Simulation summary

r²SCAN predicts that an O atom (bonded to 1 Ga and 3 Zn at 1.86 to 2.08 Å) in amorphous Ga-Zn oxide (Ga:Zn = 1:1) (defect-free, quenched sample 6) (remark: such values missed their lab check; a learned potential made the glass) has an electric quadrupole coupling constant C_Q of the O-17 nucleus of -2.05 MHz and an electric field gradient asymmetry parameter of 0.31.